Computed values

formula & case & functional & remark & core-level Mg 2p3/2 binding-energy shift (relative to Mg bonded to 10 C in gaseous MgCp2) [eV] \\
\hline
hydroxylated MgO(111) surface with 13.1 bridging OH groups per nm² & Mg atom (in C5H5Mg; bonded to 5 C, and to 3 O of the surface) of the adsorbed product of the step O-H* + MgCp2 → O-Mg(C5H5)* + CpH, areal coverage of 1.09 per square nanometer & PBEsol ΔSCF on r²SCAN+rVV10 geometries & not checked against measurements; the product may have lower forms & -3.97 \\